Simulation summary

We ran r2SCAN on chromium substituting for tantalum (6-fold site) in TaN (space group No. 189) (16.7% Cr doping) (remark: doubtful: the cells may differ in a second way, such as a distortion that only some of them made, so their differences needn't come from the stated change) and found that its D(E) averaged from about 0.4 eV below to about 0.4 eV above EF is 0.279 states/eV per atom, its spin polarization near the Fermi level is 67.88 %, its net μ_spin per cell is 1.556 Bohr magnetons and its max. atomic spin moment ms is 2.102 Bohr magnetons.
We ran LDA on neutral antisite aluminum on the boron sublattice in Ga₂AlBAs₄ (space group No. 8) (48-site supercell) and found that its calculated largest Eg near the Fermi energy is 0.703 eV and its calculated gap between the highest occupied and lowest unoccupied levels is 0.703 eV.
When neutral antisite sulfur on the silver sublattice in NaAgGa₂S₄ (space group No. 82) (32-atom simulation cell, with respect to the elemental phases) is calculated with WC (remark: doubtful: it includes the strain energy of another functional's geometry), the formation enthalpy is 1.7 eV.
We ran MACE-MPA-0 (machine-learned potential) on a neutral B interstitial in Pt3Cu4 (space group R3) (28-atom cell, Pt-rich) and found that its formation enthalpy is 0.3 eV.